crystal & case & theory & remark & result \\
\hline
single interstitial Ag atom in a-W$_{50}$Si$_{20}$N$_{30}$ & inserted into the largest voids, then relaxed, average over sites & r²SCAN & a learned potential made the glass & Bader charge of Ag at its equilibrium site -0.24 e; Bader volume of Ag at rest 16.3 Å³; μ(Ag) at the equilibrium site 0 μB; nearest-neighbor distance of Ag in the relaxed structure 2.44 Å \\
single interstitial Ag atom in a-La$_{2}$Si$_{2}$O$_{7}$ & charge state q = +2, lowest-energy site per supercell, averaged over supercells & r²SCAN & a learned potential made the glass & Bader effective charge of Ag, positive for electron loss 0.93 e; total magnetisation 1 μB \\